DFT results

Ag vacancy in AgVO3·H2O (space group Pnma) was studied in r2SCAN+rVV10 with HSE06 band edges (remark: further charges may be stable), where its transition level above valence band (0/-1) equals 0.99 eV and its transition level below conduction band (0/-1) equals 2.34 eV. The point defect Pb_Bi in Bi3Al5O12 (space group Ia-3d) was studied in DD-RSH-CAM (remark: further charges may be stable), where its transition level above valence band (+1/-1) equals 1.62 eV and its transition level below conduction band (+1/-1) equals 3.57 eV. Within HSE06 hybrid DFT, Sb on Se's site in trigonal Se (space group P3121) is found to have a transition level above valence band (0/-1) of 0.81 eV and a transition level below conduction band (0/-1) of 0.76 eV. The point defect S_i in Mg2CdS3 (space group Fdd2) was studied in r2SCAN with HSE06 band edges, where its transition level above valence band (+2/+1) equals 0.46 eV, its transition level below conduction band (+2/+1) equals 3.11 eV, its transition level above valence band (+1/0) equals 0.65 eV, its transition level below conduction band (+1/0) equals 2.92 eV, its transition level above valence band (0/-2) equals 3.32 eV and its transition level below conduction band (0/-2) equals 0.25 eV.